Calculated properties

Rb2KAuO2 (Pnnm) by r2SCAN+rVV10 shifted to the HSE06 gap => direct-transition absorption onset at α = 1 × 10⁴ cm⁻¹ 3.34 eV, calculated absorption onset relative to the band gap 0.18 eV, direct-transition absorption onset at α = 10 × 10⁴ cm⁻¹ 3.70 eV, direct absorption coefficient at 589 nm 0.00 per μm, theoretical maximum power conversion efficiency of a 0.5 μm thick solar cell from direct absorption 1.9 %
Na3Li2SbO5 (C2/m) by r2SCAN shifted to the HSE06 gap => direct-transition absorption onset at α = 1 × 10⁴ cm⁻¹ 4.51 eV, calculated absorption onset relative to the band gap 0.49 eV, direct-transition absorption onset at α = 10 × 10⁴ cm⁻¹ 4.99 eV, direct absorption coefficient at 589 nm 0.00 per μm, theoretical maximum power conversion efficiency of a 0.5 μm thick solar cell from direct absorption 0.0 %
RbKHgBr4 (P21/m) by r2SCAN+rVV10 shifted to the HSE06 gap => direct-transition absorption onset at α = 1 × 10⁴ cm⁻¹ 3.45 eV, calculated absorption onset relative to the band gap 0.03 eV, direct-transition absorption onset at α = 10 × 10⁴ cm⁻¹ 3.95 eV, direct absorption coefficient at 589 nm 0.00 per μm, theoretical maximum power conversion efficiency of a 0.5 μm thick solar cell from direct absorption 1.4 %
KTlCaCl4 (I4mm) by r2SCAN+rVV10 shifted to the HSE06 gap => direct-transition absorption onset at α = 1 × 10⁴ cm⁻¹ 5.44 eV, calculated absorption onset relative to the band gap 0.01 eV, direct-transition absorption onset at α = 10 × 10⁴ cm⁻¹ 5.69 eV, direct absorption coefficient at 589 nm 0.00 per μm, theoretical maximum power conversion efficiency of a 0.5 μm thick solar cell from direct absorption 0.0 %
LiTl2NbS4 (Fddd) by r2SCAN+rVV10 shifted to the HSE06 gap => direct-transition absorption onset at α = 1 × 10⁴ cm⁻¹ 3.09 eV, calculated absorption onset relative to the band gap 0.26 eV, direct-transition absorption onset at α = 10 × 10⁴ cm⁻¹ 3.28 eV, direct absorption coefficient at 589 nm 0.00 per μm, theoretical maximum power conversion efficiency of a 0.5 μm thick solar cell from direct absorption 3.4 %
RaTcH9 (P63/mmc) by r2SCAN shifted to the HSE06 gap => direct-transition absorption onset at α = 1 × 10⁴ cm⁻¹ 5.15 eV, calculated absorption onset relative to the band gap 0.35 eV, direct-transition absorption onset at α = 10 × 10⁴ cm⁻¹ 5.61 eV, direct absorption coefficient at 589 nm 0.00 per μm, theoretical maximum power conversion efficiency of a 0.5 μm thick solar cell from direct absorption 0.0 %
LiLaMo2O8 (I-4) by r2SCAN shifted to the HSE06 gap => direct-transition absorption onset at α = 1 × 10⁴ cm⁻¹ 5.03 eV, calculated absorption onset relative to the band gap 0.05 eV, direct-transition absorption onset at α = 10 × 10⁴ cm⁻¹ 5.30 eV, direct absorption coefficient at 589 nm 0.00 per μm, theoretical maximum power conversion efficiency of a 0.5 μm thick solar cell from direct absorption 0.0 %
Rb4CaF6 (R-3c) by r2SCAN shifted to the HSE06 gap => direct-transition absorption onset at α = 1 × 10⁴ cm⁻¹ 8.00 eV, calculated absorption onset relative to the band gap 0.03 eV, direct-transition absorption onset at α = 10 × 10⁴ cm⁻¹ 9.29 eV, direct absorption coefficient at 589 nm 0.00 per μm, theoretical maximum power conversion efficiency of a 0.5 μm thick solar cell from direct absorption 0.0 %